DFT results

NbV3O8 (C222); SevenNet-l3i5 (machine-learned potential) (remark: doubtful: the cell and its end members may not have kept one structure); ΔH_mix relative to NbO2 (I41/amd) and VO2 (I41/amd) -86.03 meV per atom